hybrid DFT (HSE06) run on Bi-I, +1% biaxial strain in the (10-10) plane finished: density of states within about 0.2 eV of the Fermi energy = 0.048 states/eV per atom
MACE-MPA-0 (machine-learned potential) run on Co11Hf9 [I4/m] finished: E_f = -0.35 eV/atom
SG4 run on In3Ti4V [I4/mmm], +3% uniaxial strain along [100], other dimensions held finished: density of states within about 0.2 eV of the Fermi energy = 0.643 states/eV per atom, E(ε) − E(0) = 9.374 meV/atom, uniaxial stress (tension positive) = 5.730 GPa
DFT (r2SCAN) run on PdSc2Si2 [C2/m], +2.4% uniaxial strain along [001] finished: lattice parameter along the a axis = 10.10 angstrom, b lattice parameter = 4.042 angstrom, length of lattice vector c = 9.769 angstrom, mass density = 4.794 g/cm^3, average distance from each atom to its closest neighbor = 2.573 angstrom, shortest Pd–X distance (X in the first shell) = 2.406 angstrom
DFT (r2SCAN) run on PtRh5 [P-62m], on the lattice of Pd5Pt finished: density of states within about 0.2 eV of the Fermi energy = 1.899 states/eV per atom, G_Hill = 75.55 GPa, Hill-averaged Young's modulus = 200.0 GPa, elastic stiffness constant C11 = 361.5 GPa, elastic stiffness constant C12 = 117.1 GPa, elastic stiffness constant C13 = 122.6 GPa
DFT-PBEsol run on GeLi4S6Si [P1] finished: conduction-band effective mass = 1.24 mₑ
AM05 run on rock-salt BrK [Fm-3m], -1.5% uniaxial strain along [111] finished: computed Eg^dir = 4.522 eV; vs expt.: unstrained BrK (rock-salt, Fm-3m): band gap = 7.5 eV (approximate)
PBEsol+DMFT run on ErSiTi [P4/nmm] finished: largest paramagnetic-state d-shell local moment at long times = 0.290 μ_B, largest instantaneous d-shell magnetic moment = 1.653 μ_B, QP mass enhancement = 1.202